Computed values

Q: What does LAK on r2SCAN geometries give for a Ga atom (bonded to 4 O; 3.38 Å from the defect) at an O vacancy (charge 0; the missing O was bonded to 3 Ga; nearest metals Ga at 1.4 Å, Ga at 1.7 Å, Ga at 2.3 Å, Ga at 3.3 Å and Ga at 3.4 Å) in amorphous Ga2O3 (remark: such values missed their lab check; a learned potential made the glass; includes a lasting rearrangement of the glass; the sign means little, as η is near 1)?
A: The quadrupole interaction constant C_Q of the ⁷¹Ga nucleus is 20.2 MHz.

Q: What does HSE06 on r2SCAN geometries give for a Ga atom (bonded to 4 O; to 5 O without the defect; 2.21 Å from the defect) at an O vacancy (charge +2; the missing O was bonded to 2 Ga and 1 Zn; nearest metals Ga at 1.9 Å, Ga at 2.2 Å, Zn at 2.5 Å, Ga at 3.4 Å and Ga at 3.5 Å) in amorphous GaZnO_x (Ga/Zn = 2/1) (remark: such values missed their lab check; a learned potential made the glass; the sign means little, as η is near 1)?
A: The quadrupole interaction constant C_Q of the ⁷¹Ga nucleus is 20.5 MHz.

Q: What does LAK on r2SCAN geometries give for a Ga atom (bonded to 4 O; 3.57 Å from the defect) at an O vacancy holding two H (charge +2; as one H on metal and a hydroxyl; the missing O was bonded to 2 Ga and 1 Zn; nearest metals Ga at 1.8 Å, Ga at 1.9 Å, Zn at 2.6 Å, Ga at 2.9 Å and Ga at 3.7 Å) in amorphous oxide with a metal composition of In:Ga:Zn = 1:4:1 (remark: such values missed their lab check; a learned potential made the glass)?
A: The quadrupole interaction constant C_Q of the ⁷¹Ga nucleus is 19.0 MHz.

Task: estimate the r2SCAN with semicore states result for a Ga atom (bonded to 4 O at 1.80 to 1.97 Å) in amorphous GaZnO_x (Ga/Zn = 5/1) (quenched structure 7, no defects) (remark: such values missed their lab check; a learned potential made the glass).
Answer: quadrupole interaction constant C_Q of the ⁷¹Ga nucleus 25.2 MHz